GdRh₄Cd [F4̄3m, #216]; DFT-r2SCAN; states at the Fermi level per eV per atom of its element (Gd 5d): 0.49; states at the Fermi level per eV per atom of its element (Gd 4f): 0.020; states at the Fermi level per eV per atom of its element (Rh 4d): 1.01; states at the Fermi level per eV per atom of its element (Cd 4d): 0.006